Simulation summary

Task: estimate the r2SCAN meta-GGA result for Ca3CoO in Pm-3m, #221 (spin-parallel state).
Answer: highest spin moment of any atom 1.825 μ_B

Q: What does GAM give for K2NiPbO4 in P2/m, #10 (alternating spin-up and spin-down (010) planes)?
A: The highest spin moment of any atom is 1.503 μ_B.